* InGaZnO4 in the amorphous phase, Ga atom (bonded to 3 O and 1 H; to 4 O without the defect; 1.71 Å from the defect) at an O vacancy holding one H (charge -1; as H on metal; the missing O was bonded to 1 Ga and 2 Zn; nearest metals Ga at 1.8 Å, Zn at 2.1 Å, In at 2.5 Å, Zn at 3.0 Å and Zn at 3.4 Å): LAK on r2SCAN geometries (remark: such values missed their lab check; a learned potential made the glass; metals trap two of the electrons, and in HSE06 such forms are almost never as stable as charge +1; includes a lasting rearrangement of the glass) ⁷¹Ga C_Q -14.5 MHz